| compound | case | method | remark | σ_surf along the 6.46 Å cell vector (tension-positive convention) [N/m] | diagonal component of the surface stress tensor perpendicular to the 6.46 Å lattice vector (tension taken as positive) [N/m] | absolute shear surface stress along the 6.46 Å lattice vector [N/m] |
|---|---|---|---|---|---|---|
| a free-standing (0001) film of 4 cation layers cut from wurtzite (P63mc) ZnO | 2×2 cell, with 2 × (F⁻ added on the positive face and H⁺ added on the negative face) per 36 Å² cell | r2SCAN+rVV10 | not checked against measurements | 0.91 | 0.81 | 0.08 |